First-principles data

With one-shot HSE06 on r2SCAN+rVV10 orbitals and geometries, we obtain for a freestanding Hf₀.₅Zr₀.₅O₂ membrane with (100) faces and 8 cation layers, derived from the tetragonal P42/nmc polymorph (indexed on a 3.6 × 3.6 × 5.2 Å cell, Hf and Zr in alternate planes, with 1 NH3 taken up on each face per 37 Å² cell) (remark: not checked against measurements; the bare film is only metastable; it may have no barrier to the lower form; sensitive to the arrangement of H; only metastable) a ΔIP vs. bare film (bulk VBM reference, mean of both surfaces) of -0.89 eV.
With r2SCAN+rVV10, we obtain for layered hexagonal AlN alloyed with Zn and Sn (8.33% and 8.33% of the cation sublattice, respectively), flat layers imposed (stress-free, one quasi-random Al40Zn4Sn4N48 cell) (remark: the same calculation in HSE06 missed its lab check) a calculated bandgap energy (counting any defect levels) of 2.53 eV.
With r2SCAN ΔSCF on r2SCAN+rVV10 geometries, we obtain for an N atom (in C8H24N4Ta; bonded to 2 C and Ta) of reacted Ta(NMe2)5 (split into C8H24N4Ta (on W) and C2H6N (on W)) on clean W(110) surface (coverage 0.88 per nm²) (remark: not checked against measurements; other products may be lower; the hole is probably overscreened in this small cell; a charge-transfer final state, so the main line may lie higher) a core-level N 1s binding-energy shift (relative to N bonded to 2 C and Ta in gaseous Ta(NMe2)5, a mean over 5 such atoms, after adding the adsorbate-free surface's work function) of 0.08 eV and a final-state (screening) part of the N 1s shift (relative to N bonded to 2 C and Ta in gaseous Ta(NMe2)5, a mean over 5 such atoms, after adding the adsorbate-free surface's work function) of -1.62 eV.
With harmonic transition-state theory on optB88-vdW//rev-vdW-DF2, we obtain for the reaction HCOOH* → HCOO* + H* on Rh(111) precovered with 9.9 F per nm² (1.01 nm² cell) (remark: the same calculation in rev-vdW-DF2 missed its lab check on clean surfaces' barriers; the barrier may be too high, as the path starts above the reactants' lowest state) a log10 of the forward rate constant in s⁻¹ at 200 °C of -2.6, a log10 of the forward rate constant in s⁻¹ at 300 °C of 0.1, a log10 of the forward rate constant in s⁻¹ at 400 °C of 2.0 and a log10 of the reverse rate constant in s⁻¹ at 300 °C, per site at unit coverages of 4.4.
With r2SCAN meta-GGA, we obtain for the nitrogen-tin pair (N_O–Sn_Hf) in monoclinic HfO₂ (space group P2₁/c) (in its lowest form at each charge) (remark: not checked against measurements) a relaxation volume (charge state -1, electron reservoir at the VBM) of 4.8 Å3, a V_rel (q = -1, EF = CBM) of 3.9 Å3, a linear strain dependence of the formation energy under in-plane biaxial tension on (001), defect charge -1, Fermi level pinned at the valence band edge of -32 meV/% and a rate of change of formation energy with axial tensile strain, stress applied along [100] only, charge -1, electron chemical potential at the valence band maximum of -68 meV/%.
With non-spin-polarized r2SCAN+rVV10//rev-vdW-DF2, we obtain for the reaction Al(N(CH3)2)I* → Al(N(CH3)2)* + I* on θ-CuAl2(101) (remark: the same calculation in rev-vdW-DF2 missed its lab check; these minima needn't be the lowest) an intrinsic forward barrier from the minimum immediately before the transition state of 0.410 eV and a reverse activation barrier from the local minimum immediately after the transition state of 0.247 eV.
With r2SCAN on r2SCAN+rVV10 geometries, we obtain for a surface O atom (bonded to Si, and to Mn of the adsorbate; 0.4 Å below the adsorbate-free surface's top heavy atom) beside the adsorbed product of the step O-Mn(EtCp)* + HCOOH → O-Mn(O2CH)* + EtCpH (earlier: Mn(EtCp)2 binds at O-H and loses EtCp as EtCpH) on OH-terminated α-cristobalite SiO₂(101) bearing 4.9 single Si–OH groups per square nanometer (coverage 0.61 per nm²) (remark: the product may have lower forms) an atoms-in-molecules (AIM) charge on O in the ground state of -1.51 e and a Bader charge of O with the core hole (hole charge included) of -0.85 e.
With DD-r2SCAN, we obtain for a titanium-site vacancy (V_Ti) in rutile (TiO₂) (net spin 2 μB at charge 0 and 1 μB at charge -1) (remark: one charge is never the lowest (negative U); depends on the cell's size) an acceptor ionization energy (−/0) of 1.43 eV and a (−/0) acceptor level below the conduction band of 2.05 eV.
Calculations on an added fluorine atom in amorphous Ta₇₅Si₂₅ (in one cell, at the highest saddle of the easiest endless path, with nearby atoms Ta 2.14, Ta 2.17, Ta 2.29, Ta 2.31 Å away, without zero-point energy) with RPBE on rescaled r2SCAN geometries (remark: not checked against measurements; for H in metallic glasses such barriers are mostly above the measured ones; a learned potential made the glass) yield an activation energy of permeability (per atom, from F₂ gas) of -0.53 eV.
Calculations on an O atom (bonded to 4 Zn; 2.90 Å from the defect) at interstitial H (charge -1; as H on metal; nearest metals Zn at 1.6 Å, Zn at 1.7 Å, In at 2.9 Å, In at 2.9 Å and Zn at 3.0 Å) in amorphous In-Ga-Zn oxide (In:Ga:Zn = 1:1:4) with LAK on r2SCAN geometries (remark: such values missed their lab check; a learned potential made the glass; usually not the lowest form at this charge) yield a ¹⁷O QCC (C_Q) of 1.78 MHz.
With r2SCAN on PBEsol geometries, we obtain for randomly placed Pd atoms on Ir sites in Ir (space group Fm3̄m) (2.9 per 100 lattice sites) an approx. Ir share of PDOS(EF) of 97 % and an approx. Pd share of PDOS(EF) of 3 %.
With TASK, we obtain for an O vacancy with 2 N in place of 2 O beside it near the interface of orthorhombic HfO2(100) on amorphous SiO2 (0.3 Å into the orthorhombic HfO2 from interface 1) (remark: one site in one model; the defect moves or rebonds away from this site; includes a wider rearrangement of the stack; the same calculation in HSE06 missed its lab check) an E(+3/0) − Ev, orthorhombic HfO₂ of 1.12 eV and an E(0/-2) − Ev, orthorhombic HfO₂ of 4.63 eV.
With DD-r2SCAN, we obtain for a gallium-on-germanium substitution (Ga_Ge) in tetragonal GeO₂ (net spin 1 μB at charge 0 and 0 μB at charge -1) (remark: such values missed their lab check) a vertical optical emission energy, conduction band to defect, charge 0 before capture of 2.60 eV and an E_opt (vertical), hole photoionization to the valence band from charge 0 of 2.40 eV.
With RPBE, we obtain for an O vacancy near the interface of SiO₂ on polar 4H-SiC surfaces (3.1 Å into the amorphous SiO2 from interface 1, the Si face, (0001), of 4H-SiC against SiO2, total charge 0, reaction: Si-Si + NH3 → Si-NH2 + H-Si) (remark: one path at one site in one model; the bonds that change differ from those named; an end point may not be fully relaxed; not checked against measurements) a transition-state energy, ETS, with the bare neutral site and NH₃ in the gas phase as the energy zero of 2.65 eV.
With B3LYP-D4/C-PCM, we obtain for the second transition state in the aqueous oxidation of the Si-Si bond of Si(OH)F-Si on an edge of a ten-atom cage cut from silicon and capped with H, as on a (100) face (a cluster model of silicon) by H2SO5 (3 further explicit waters, etchant at 1 mol/L, its parts already together, multistep oxidation; at this point: Si-O forms, Si-Si breaks, O-O breaks and H transfer) a Si–Si_LG distance (LG: leaving group) of 2.418 Å and an imaginary frequency (absolute value) of 391 1/cm.
Calculations on AlH(CH2CHCH2) adsorbed on Al-terminated Ni2Al3(10-11) with rev-vdW-DF2 (remark: this method missed its lab check) yield a formation energy (reference species: Al(s), CH₄(g), H₂(g)) of 1.63 eV.
Calculations on the homogeneous gas-phase protolytic reaction between W(NH₂)₃Cl₃ and NH₃ producing W(NH₂)₄Cl₂ and HCl with PBE0-D3(BJ)//ωB97X-D3(BJ) (remark: the same calculation in ωB97M-V missed its lab check on transition metals' reaction enthalpies) yield an enthalpy of reaction at 298 K of 55.1 kJ mol⁻¹.
With r2SCAN meta-GGA, we obtain for an O dangling bond (backed by one Si) near the interface of SiO2 on Si(001) (model 3) (5.3 Å into the amorphous SiO2 from interface 1, total charge 0, reaction: O-H + H′2 → O-H′ + HH′) (remark: one path at one site in one model; the same calculation in HSE06 missed its lab check) a forward reaction barrier of 2.75 eV.
With PBEsol ΔSCF on r2SCAN+rVV10 geometries, we obtain for a Sb atom (in C4H12N2Sb; bonded to 2 N, and to N of the surface) of the adsorbed product of the step N-H* + Sb(NMe2)3 → N-Sb(NMe2)2* + HNMe2 on NH₂- and NH-covered beta-phase Si₃N₄(0001) (6.0 and 6.0 per nm², respectively) (coverage 0.67 per nm²) (remark: its lab check passed, but had no case like this; its calibration, in a metal, may not carry over; the product may have lower forms; less sure, as electrons probably drifted into a level that the hole pulls down) a Sb 3d5/2 core-level binding energy (CLBE, from the surface's pre-adsorption vacuum level, aligned to one measured peak) of 533.50 eV.
With PBEsol ΔSCF on r2SCAN+rVV10 geometries, we obtain for a surface Ti atom (bonded to 5 N, and to F of the adsorbate; 0.1 Å below the adsorbate-free surface's top heavy atom) beside intact adsorbed CF3 on bare TiN(100) (coverage 0.86 per nm²) (remark: its lab check passed, but had no case like this) a XPS chemical shift of Ti 2p3/2 from the substrate component of 0.21 eV.
Calculations on the Si monovacancy on C40 NbSi₂(101̄1) with Si termination (top atoms shifted to the lowest form found in the cut's own cell) with PBEsol + transition-state theory with r2SCAN vibrations (remark: the same calculation in r2SCAN missed its lab check on pure metals' adatoms; a lower path may exist; this form of the face wouldn't be stable in equilibrium) yield a log10 of the defect diffusivity perpendicular to [010] in cm²/s at 300 °C of -10.9, a log10 surface mass diffusivity δD [cm³/s], stoichiometric crystal, across [010], 100 °C of -30.0, a log10 surface mass diffusivity δD [cm³/s], stoichiometric crystal, across [010], 300 °C of -22.7 and a log10 surface mass diffusivity δD [cm³/s], stoichiometric crystal, across [010], 400 °C of -20.7.
Calculations on the solution-phase oxidation by HO₂⁻ of the Ge–Si linkage in GeH₂(SiH₃)–SiH₃ (a cluster mimicking SiGe, with water as solvent) (4 further explicit waters, etchant at 1 mol/L, an alternative to the lowest path found, multistep oxidation) with PBE0-D3(BJ)/SMD//B3LYP-D4 (remark: this method missed its lab check; ωB97M-V's barriers for Ge and SiGe are far above those from measured etch rates) yield a Δ‡G at 25 °C (greatest increase from the reactants or any preceding local minimum) of 45.3 kJ mol⁻¹.
Calculations on Si₃Ge (P-4m2) doped with antimony to 3.8×10²⁰ cm⁻³ (1.04% of the silicon sites) (ordered alloy, periodic array of neutral dopants, site beside 2 Si and 2 Ge, at the undoped r2SCAN lattice, site symmetry mm2, no spin-orbit coupling) with HSE06 on r2SCAN geometries (remark: not checked against measurements; another form is close in energy, and other methods may prefer it) yield a penetration of the Fermi level into the rigid conduction band of the undoped host filled with as many electrons of 0.297 eV and a N(EF) of the undoped host with rigid bands filled to the same electron concentration of 3e+21 per eV per cm³.
Calculations on the boron-vacancy pair (B_Ga–V_Ga) in zinc-blende GaAs (space group F4̄3m) (charge -1, spin 1, about Cs symmetry, nucleus: As with 1 B at 2.16 Å and 3 Ga at 2.49 Å, 3.56 Å from the atom with the most spin) with DD-PBE0 on HSE06 geometries yield an eQV_zz/h at the ⁷⁵As nucleus of 28.0 MHz and a Voronoi spin population of the atom of 0.027 electrons.
Calculations on a Si atom (bonded to 3 H, and to O of the surface) of intact adsorbed SiH3Cl on clean α-Al₂O₃(0001) (coverage 0.73 per nm²) with r2SCAN on r2SCAN+rVV10 geometries (remark: partly dissociated, with a bond stretched by over 18%; at best metastable, as a reacted form is lower; a bond of the surface opens) yield an atoms-in-molecules (AIM) charge on Si in the ground state of 2.75 e, a Bader charge of Si with the core hole (hole charge included) of 2.12 e and an increase in the adsorbate's Bader electron population with the core hole (an overestimate of the charge transfer) of 0.32.
With HSE06+rVV10 on r2SCAN+rVV10 geometries, we obtain for single Nb atom on free-standing monolayer 1H-MoTe₂ with one Te of the top layer substituted by O (remark: the same calculation in r2SCAN+rVV10 missed its lab check; the top is a crossing of two electronic states) a transition-state energy relative to the isolated atom, for passage through the sheet of -1.64 eV and a saddle-point energy for permeation through the sheet, relative to an adatom on the pristine sheet of 0.66 eV.
Calculations on solid W(C5H5)(allyl)(CO)2 (molecular crystal, space group P21/c, 8 formula units per primitive cell, hypothetical packing copied from the Cr analogue, an ordered model of a disordered crystal) with r2SCAN+rVV10//rev-vdW-DF2 (remark: the same calculation in rev-vdW-DF2 missed its lab check on differences between like compounds) yield a static sublimation energy without vibrational contributions of 105.3 kJ mol⁻¹ and a Δ_subH at 298 K (approximated by static Δ_subE − 2RT) of 100.3 kJ mol⁻¹.
Calculations on the gas-phase oxidative addition Pt(CH2CHCH2)2 + SiH4 → PtH(CH2CHCH2)2(SiH3) with ωB97M-V//ωB97X-D3(BJ) yield a κ_Eck at 100 °C for the highest-lying TS of 1, a κ_Eck at 200 °C for the highest-lying TS of 1, a κ_Eck at 300 °C for the highest-lying TS of 1 and a κ_Eck at 400 °C for the highest-lying TS of 1.
With ωB97M-V/SMD//B3LYP-D4, we obtain for Zr(OH)F₂–OZr(OH)₃ + H2O (aqueous Zr–O cleavage, ZrO₂ cluster model) (3 further explicit waters, in pure water, hydrolysis) (remark: this method missed its lab check; the metal has fewer neighbors than in many solids, so may react far more easily than its film; the metal may hold too few waters; ωB97M-V's barriers on metals are below measured ones; forms with a further bridge, which can be much lower, were left out) an in vacuo electronic energy contribution to the free energy of activation at 25 °C of 51.2 kJ mol⁻¹, an implicit solvation contribution to the free energy barrier at 25 °C of 0.3 kJ mol⁻¹, a ΔZPE‡ at 25 °C of -0.8 kJ mol⁻¹, a thermal enthalpy term ΔH‡_therm of the Gibbs energy of activation at 25 °C of -2.9 kJ mol⁻¹ and a −TΔS‡ at 25 °C of 5.2 kJ mol⁻¹.
With r2SCAN meta-GGA, we obtain for an O atom (bonded to 3 In and 1 Zn at 2.04 to 2.30 Å) in amorphous In-Ga-Zn-O (In:Ga:Zn = 3:2:1) (defect-free, quenched sample 3) (remark: such values missed their lab check; a learned potential made the glass) a ¹⁷O QCC (C_Q) of -2.29 MHz and an EFG asymmetry parameter η of 0.59.
With HSE06-D3(BJ) on r2SCAN+rVV10 geometries, we obtain for a lone Br atom on unsupported graphene having a 21.8° tilt boundary of pentagon-heptagon defects (remark: r2SCAN+rVV10 missed the one such barrier measured; bonds of the sheet break open; partly strain, at r2SCAN+rVV10's lattice constant) an energy of the penetration transition state with respect to the isolated atom of 10.39 eV, an energy relative to ½ Br₂ at the transition state for passing through of 11.54 eV and a saddle-point energy for passage through the sheet, relative to the pristine-sheet adatom of 10.97 eV.
Calculations on a Ga atom (bonded to 4 O; 3.47 Å from the defect) at an O vacancy (charge 0; the missing O was bonded to 1 In and 2 Ga; nearest metals Ga at 1.4 Å, In at 1.7 Å, Ga at 2.6 Å, Ga at 3.5 Å and Ga at 3.5 Å) in non-crystalline In-Ga oxide of metal composition In:Ga = 1:5 with HSE06 on r2SCAN geometries (remark: such values missed their lab check; a learned potential made the glass; includes a lasting rearrangement of the glass) yield a ⁷¹Ga quadrupole coupling constant (C_Q) of 12.0 MHz.